Simulation summary

Formula, Space group, Functional, Result
trigonal Mo₄ZrS₁₀, #164, TASK, DOS near EF (about ±0.4 eV) 0.388 states/eV per atom
Fe3PtPdNi7, Pmmm, GGA-PBEsol, DOS near EF (about ±0.4 eV) 0.959 states/eV per atom; spin polarization near EF -60.76 %; maximum spin magnetic moment on a single atom 2.932 μB
trigonal BaTiS₃, #156, r²SCAN, heat of formation -1.6 eV per atom
rhombohedral MnRh₃O₈, #166, rev-vdW-DF2, heat of formation -1.0 eV per atom